DFT results

compound & system & functional & remark & infrared intensity per cell for polarization perpendicular to the surface [km/mol] \\
\hline
Si(100)-(2×1):H with one H bonded to each Si of every dimer & band of the twist of CH2 bonded to C and Si (mixed with the rock of CH3 bonded to C; the lower in wavenumber of 2 such; one mode per cell) at the reacting site after the step Si-H* + Si(nPr)Cl3 → Si-Si(nPr)Cl2* + HCl, cell area 1.2 nm² & r²SCAN+rVV10 & not checked against measurements; this method's intensities are noisy on Si and Ge, and weak ones by twofold or more; the product may have lower forms & 5.0 \\
amorphous SiO$_2$ surface model (OH coverage = 4.1 nm⁻²) & band of the bend of SiH bonded to two Cl and O (the lower in wavenumber of 2 such; one mode per cell) at the reacting site after the step O-H* + SiHCl3 → O-SiHCl2* + HCl, cell area 1.5 nm² & rev-vdW-DF2 & not checked against measurements; one small patch, and a learned potential made the glass; the product may have lower forms & 27 \\